Simulation summary

- P substituting for Ta in amorphous Ta50C25N25, averaged over sites: r2SCAN meta-GGA (remark: not checked against measurements; a learned potential made the glass; some hops differ from the host atom's; only 2 sites gave a value; sites were chosen for an easy hop of the host's atom) energy gained on bringing a Ta vacancy from far away to a neighbouring site -0.36 eV, vacancy-mechanism activation energy referenced to Ta self-diffusion, ΔEm − Eb with Eb positive for attraction 0.18 eV